DFT results

1. tetragonal GaBe2CuS4 [I-42m]: r²SCAN incompressibility 92 GPa
2. tetragonal Ag3Te2 [P-421m]: r²SCAN rigidity modulus 9 GPa, elastic modulus (E) 25 GPa
3. cubic tantalum nitride(211) slab: r²SCAN (remark: perhaps lowered by a distortion) surface energy γ 1.40 J m⁻²
4. Ag2Se [P212121]: r²SCAN mass density 8.12 g/cm3, formation energy with respect to competing phases -60 meV/atom, cohesive energy E_c 2.89 eV atom⁻¹, D(E_F) 0.02 per eV per atom; vs expt.: density 8.2 g/cm³ (orthorhombic), cohesive energy 2.91 eV per atom (heats of formation)
5. tetragonal Ga4GeSb2Te [I-42m], temperature: 300: HSE06 HSE06 κ_ph(300 K) along the crystallographic c axis from the Peierls–Boltzmann equation 12.07 W/m·K
6. monoclinic Sc5AsTe5 [C2/m]: r²SCAN ΔE_f -1.44 eV atom⁻¹
7. orthorhombic Ag2SiO3 (silver metasilicate) [P212121]: r²SCAN rigidity modulus 19 GPa, elastic modulus (E) 55 GPa
8. monoclinic RhCoS4 [P21/c]: r²SCAN incompressibility 125 GPa
9. HfZr2N4 [Pnma]: r²SCAN rigidity modulus 108 GPa, elastic modulus (E) 272 GPa
10. Heusler Co2TiSn [Fm-3m], (111) surface: r²SCAN work function φ 3.41 eV
11. hexagonal GaInO3 [P63/mmc]: Slack's formula on r2SCAN's elastic constants lattice thermal conductivity estimated with the Slack equation at room temperature 9.2 W/m·K
12. orthorhombic AlMg2Sc [Pmmm]: r²SCAN mass density 2.45 g/cm3, formation energy with respect to competing phases 37 meV/atom, cohesive energy E_c 2.96 eV atom⁻¹, D(E_F) 0.43 per eV per atom